[HSE06] HfIrCu [Cmcm], +1.6% isotropic strain within the (010) plane: lowest zone-centre optic mode frequency (negative when imaginary) = 79.67 cm-1